amorphous SiO2 with 4.1×10¹⁴ OH/cm², reaction O-H* + Hf(NO3)4 → O-Hf(NO3)3* + HNO3 at a full inhibitor layer of (dimethylamino)trimethylsilane (bound by SiMe3(NMe2) + H* → SiC3H9* + C2H7N; 2.8 per nm²), surface cell area 1.45 nm², p = 10 Pa
functional: transition-state theory on rev-vdW-DF2//r2SCAN+rVV10
remark: not checked against measurements; one patch of a glass that a learned potential made; the slab has a lower form; with estimated vibrations
log10(net TOF / s⁻¹) at 150 °C, without competing reactions: -24.7
log10(net TOF / s⁻¹) at 250 °C, without competing reactions: -20.4
log10(net TOF / s⁻¹) at 350 °C, without competing reactions: -17.5